B2 WMo in Pm-3m, started as CsCl type | DFT-PBEsol | unit-cell parameter a: 3.141 Å | mass density: 14.99 g cm⁻³ | mean nearest-neighbour (NN) spacing: 2.721 Å | minimum distance from W to any other atom: 2.721 Å
WSnSe4 in P3m1 | rev-vdW-DF2 | average volume per atom: 23.6 Å3/atom